Computed values

MgCd2ZnTe3S in Cm, monoclinic
functional: hybrid DFT (HSE06)
ΔE_mix vs. P-42m MgCd2ZnTe4 and P-42m MgCd2ZnS4: 31.43 meV atom⁻¹